Simulation summary

Q: What does r2SCAN meta-GGA give for Mo2 Ni1 in I4/mmm, no. 139?
A: The g(EF) is 0.79 per eV per atom.

Task: estimate the r2SCAN meta-GGA result for Cr2 Fe1 Ir1 in Immm, no. 71.
Answer: g(EF) 0.74 per eV per atom

Task: estimate the r2SCAN meta-GGA result for Ag1 Pd1 Sc4 Zn2 in R-3m, no. 166.
Answer: g(EF) 0.64 per eV per atom

Task: estimate the r2SCAN meta-GGA result for Co1 Hf3 Se6 in R-3, no. 148.
Answer: g(EF) 0.35 per eV per atom

Task: estimate the r2SCAN meta-GGA result for Sc4AuC3 in P63/mmc.
Answer: g(EF) 0.31 per eV per atom

Task: estimate the r2SCAN meta-GGA result for Sc1 Zn4 in I4/mmm, no. 139.
Answer: g(EF) 0.49 per eV per atom

Task: estimate the r2SCAN meta-GGA result for CuAuGa in Ama2.
Answer: g(EF) 0.27 per eV per atom

Q: What does r2SCAN meta-GGA give for As1 Ir2 La2 O2 P1 in P4mm, no. 99?
A: The g(EF) is 0.28 per eV per atom.

Q: What does r2SCAN meta-GGA give for Al2 Mg1 Pd9 in P4/mmm, no. 123?
A: The g(EF) is 0.83 per eV per atom.

Task: estimate the r2SCAN meta-GGA result for Ca1 Cu1 Ga6 in P4/mmm, no. 123.
Answer: g(EF) 0.22 per eV per atom

Task: estimate the r2SCAN meta-GGA result for Au5 In1 Sc6 in Immm, no. 71.
Answer: g(EF) 0.59 per eV per atom

Task: estimate the r2SCAN meta-GGA result for Ca3Pd4 in R-3.
Answer: g(EF) 0.41 per eV per atom

Q: What does r2SCAN meta-GGA give for Ni2Pt8Au in C2/m?
A: The g(EF) is 0.83 per eV per atom.

Q: What does r2SCAN meta-GGA give for Ce1 N6 Pm2 Pr3 in C2/m, no. 12?
A: The g(EF) is 0.23 per eV per atom.

Q: What does r2SCAN meta-GGA give for C1 Co2 Sn1 Y2 in Immm, no. 71?
A: The g(EF) is 0.62 per eV per atom.

Q: What does r2SCAN meta-GGA give for Sb2 Sc5 in Cmcm, no. 63?
A: The g(EF) is 0.89 per eV per atom.

Q: What does r2SCAN meta-GGA give for Ag1 Mg5 Sc6 in Cmmm, no. 65?
A: The g(EF) is 0.91 per eV per atom.

Task: estimate the r2SCAN meta-GGA result for Ni9 Sr1 Zn4 in I4/mcm, no. 140.
Answer: g(EF) 0.74 per eV per atom

Q: What does r2SCAN meta-GGA give for Ca1 N1 P1 Rh1 in P4/nmm, no. 129?
A: The g(EF) is 0.19 per eV per atom.

Q: What does r2SCAN meta-GGA give for Mg1 O1 Sc1 Y2 in P4/mmm, no. 123?
A: The g(EF) is 0.76 per eV per atom.

Q: What does r2SCAN meta-GGA give for MnCoZn4 in C2/m?
A: The g(EF) is 0.32 per eV per atom.

Q: What does r2SCAN+rVV10 give for Bi2 La6 Ru1 in P-62m, no. 189?
A: The g(EF) is 0.75 per eV per atom.

Task: estimate the r2SCAN meta-GGA result for Zr4NS in I41md.
Answer: g(EF) 0.53 per eV per atom

Q: What does r2SCAN meta-GGA give for Sc2Rh4ZnIn in R-3m?
A: The g(EF) is 0.33 per eV per atom.

Q: What does r2SCAN meta-GGA give for TiTaCo2Ir2Zn2 in P-4m2?
A: The g(EF) is 0.28 per eV per atom.

Task: estimate the r2SCAN meta-GGA result for Ir1 Nb2 Ru5 in Pbam, no. 55.
Answer: g(EF) 0.99 per eV per atom

Task: estimate the r2SCAN meta-GGA result for Hf1 P1 Ru1 in P-62m, no. 189.
Answer: g(EF) 0.70 per eV per atom

Task: estimate the r2SCAN meta-GGA result for ordered Sc2Ga0.5Al0.5N in P-6m2, no. 187.
Answer: g(EF) 0.53 per eV per atom

Q: What does r2SCAN meta-GGA give for MgZrHg2 in P4/mmm?
A: The g(EF) is 0.53 per eV per atom.

Q: What does r2SCAN meta-GGA give for La4Ru2Ag in P1?
A: The g(EF) is 0.75 per eV per atom.

Q: What does r2SCAN meta-GGA give for Ni7 Zr2 in C2/m, no. 12?
A: The g(EF) is 0.79 per eV per atom.

Q: What does r2SCAN meta-GGA give for B1 Mn1 Nb1 in Pmma, no. 51?
A: The g(EF) is 0.53 per eV per atom.